DFT results

crystal	space group	theory	result
CrV₃Sb₂P₆O₂₄	P1	r2SCAN+U	electron density of states mass 9.6 m_e; effective density of conduction states at 300 K 7.5e+20 per cm³; distance to the next conduction band of its spin 0.24 eV; distance to the conduction bottom of the other spin 0.20 eV; hole mass 15 m_e; hole density of states mass 6.4 m_e
ordered AgTe₀.₅S₁.₅	Cc	DFT (r2SCAN)	electron density of states mass 0.97 m_e; effective density of conduction states at 300 K 2.4e+19 per cm³; distance to the next conduction band 0.19 eV; hole mass 1.9 m_e; hole density of states mass 3.2 m_e; effective density of valence states at 300 K 1.4e+20 per cm³
Mn₃La₁₁C₁₈	R-3	DFT (r2SCAN)	electron density of states mass 1.3 m_e; effective density of conduction states at 300 K 3.9e+19 per cm³; distance to the next conduction band 0.01 eV; hole mass 1.2 m_e; hole density of states mass 3.2 m_e; effective density of valence states at 300 K 1.5e+20 per cm³
Pr₂SbO₅F	P2₁/c	DFT (r2SCAN)	electron density of states mass 0.72 m_e; effective density of conduction states at 300 K 1.5e+19 per cm³; distance to the next conduction band 0.25 eV; hole mass 6.3 m_e; hole density of states mass 9.2 m_e; effective density of valence states at 300 K 7e+20 per cm³